Simulation summary

Formula & Symmetry & System & Functional & Remark & Result \\
\hline
SbInSe₂ & R3̄m & - & DFT-LDA & doubtful: it includes the strain energy of another functional's geometry & enthalpy of formation -0.29 eV atom⁻¹ \\
YScAu₂Ge₂ & P3m1 & +1.6% (0001) biaxial strain & GGA-PBEsol & - & mean atomic volume 19.6 Å³ per atom \\